amorphous In-Zn oxide (In:Zn = 2:1), O atom (of a hydroxyl; neighbours Zn at 1.98 Å (which has 4 O), In at 2.23 Å (6 O), In at 2.27 Å (6 O); H at 0.969 Å; 0.97 Å from the defect) at an O vacancy holding two H (charge +2; as one H on metal and a hydroxyl; the missing O was bonded to 3 In and 1 Zn; nearest metals In at 2.1 Å, In at 2.1 Å, In at 2.6 Å, Zn at 2.9 Å and In at 3.2 Å) by HSE06 on r2SCAN geometries (remark: such values missed their lab check; a learned potential made the glass) => C_Q(¹⁷O) -5.86 MHz, EFG asymmetry parameter η 0.24
amorphous In-Ga-Zn oxide (In:Ga:Zn = 2:3:1), O atom (bonded to 2 In and 2 Ga; 3.05 Å from the defect) at interstitial H (charge -1; as a hydroxyl; nearest metals Ga at 2.4 Å, Ga at 2.5 Å, In at 2.6 Å, Ga at 2.8 Å and In at 3.2 Å) by LAK on r2SCAN geometries (remark: such values missed their lab check; a learned potential made the glass; the structure isn't a minimum in HSE06; metals trap two of the electrons, and in HSE06 such forms are almost never as stable as charge +1) => C_Q(¹⁷O) 2.21 MHz
amorphous InGaZnO4 (a-InGaZnO4), O atom (bonded to 1 Ga and 3 Zn; 3.40 Å from the defect) at an O vacancy holding one H (charge -1; as H on metal; the missing O was bonded to 3 In and 1 Zn; nearest metals In at 2.1 Å, In at 2.1 Å, In at 2.4 Å, Zn at 2.4 Å and Zn at 3.0 Å) by HSE06 on r2SCAN geometries (remark: such values missed their lab check; a learned potential made the glass; it may ionize in a larger cell; metals trap two of the electrons, and in HSE06 such forms are almost never as stable as charge +1) => C_Q(¹⁷O) -2.15 MHz
amorphous In-Ga-Zn oxide (In:Ga:Zn = 5:1:6), O atom (bonded to 1 In and 3 Zn at 1.89 to 2.29 Å), defect-free, quenched sample 5 by HSE06 on r2SCAN geometries (remark: such values missed their lab check; a learned potential made the glass) => C_Q(¹⁷O) 2.57 MHz